Li2ZnMo2N4 [R-3m]
functional: GGA-PBEsol
theoretical band-gap energy: 0.39 eV

Zr2SiH [I4/mcm]
functional: GGA-PBEsol
theoretical band-gap energy: 0.00 eV